{"formula": "In2Te3", "sg": "Immm", "xc": "PBEsol", "DOS within ~0.4 eV of E_F [states/eV per atom]": 0.523}
{"formula": "Hg₄Te₃Se", "sg": "P4̄3m, cubic", "xc": "PBEsol", "maximum phonon frequency at Γ (simulation cell) [1/cm]": 150.0, "excess enthalpy over a mechanical mixture of F4̄3m HgTe and F4̄3m HgSe [meV/atom]": 8.095}
{"formula": "CoSi₂", "case": "(110)-cut slab, about 9 Å thick", "xc": "PBE", "electron work function [eV]": 4.90}
{"formula": "LaTaO₄", "sg": "C2/c, monoclinic", "case": "neutral lithium interstitial (Liᵢ), 24-atom cell", "xc": "HSE03", "calculated largest energy gap near the Fermi level [eV]": 4.560, "calculated electronic gap between occupied and empty levels [eV]": 0.167, "total magnetic moment per cell [μ_B]": 0.997, "maximum local spin moment [μ_B]": 0.413}